DFT-LDA predicts that tetragonal Cu₂ZnGeTe₄ [I4̄2m, No. 121] (+0.8% biaxial strain in the (001) plane) has a strain component in the direction normal to (001) of -0.977 %.

r2SCAN meta-GGA gives tetragonal ZrCuSi₂ [P4/nmm, No. 129] (-2% biaxial strain in the (001) plane) a strain component in the direction normal to (001) of 1.972 %.

DFT (PBE) predicts that tetragonal Cr₆RuIrN₂ [P4/mmm, No. 123] (+2% biaxial strain in the (001) plane) has a strain component in the direction normal to (001) of -1.123 %.

DFT (PBE) gives tetragonal NbW₂ [I4/mmm, No. 139] (-1.6% biaxial strain in the (001) plane) a strain component in the direction normal to (001) of 1.325 %.

DFT (PBEsol) predicts that ZrMoCoSi2 [I-4m2] (+0.5% biaxial strain in the (001) plane) has a strain component in the direction normal to (001) of -0.572 %.

DFT (PBEsol) gives tetragonal Pt₂ZnAg [P4/mmm, No. 123] (-3% biaxial strain in the (001) plane) a strain component in the direction normal to (001) of 4.358 %.

DFT (PBEsol) gives tetragonal MnFeAs [P4/nmm, No. 129] (+1.5% biaxial strain in the (001) plane) a strain component in the direction normal to (001) of -1.004 %.

PBE+D3(BJ) predicts that rhombohedral ordered Bi₂S₁.₅Te₁.₅ [R3m, No. 160] (+4.5% biaxial strain in the (001) plane) has a strain component in the direction normal to (001) of -5.326 %.

r2SCAN meta-GGA predicts that tetragonal LaPbAlTiO₆ [P4₂/mmc, No. 131] (-3% biaxial strain in the (001) plane) has a strain component in the direction normal to (001) of 2.706 %.

DFT (PBE) gives chalcopyrite AgGaS2 [I-42d] (-1% biaxial strain in the (001) plane) a strain component in the direction normal to (001) of 1.391 %.

DFT-LDA predicts that tetragonal manganous oxide [I4̄m2, No. 119] (+0.75% biaxial strain in the (001) plane) has a strain component in the direction normal to (001) of -1.198 %.

r2SCAN meta-GGA gives tetragonal BaTiGe [P4/nmm, No. 129] (+0.8% biaxial strain in the (001) plane) a strain component in the direction normal to (001) of -0.439 %.

DFT (PBE) predicts that WMoO6 [P4mm] (-1% biaxial strain in the (001) plane) (remark: doubtful) has a strain component in the direction normal to (001) of 1.510 %.

DFT (PBEsol) predicts that tetragonal Gd₂SiMoO₈ [I4̄, No. 82] (-1.5% biaxial strain in the (001) plane) has a strain component in the direction normal to (001) of 1.374 %.

DFT (PBEsol) predicts that tetragonal ordered PbZr₀.₅Ti₀.₅O₃ [I4mm, No. 107] (+1% biaxial strain in the (001) plane) has a strain component in the direction normal to (001) of -1.225 %.

DFT (PBEsol) predicts that CaPd2As2 [I4/mmm] (+3% biaxial strain in the (001) plane) has a strain component in the direction normal to (001) of -3.222 %.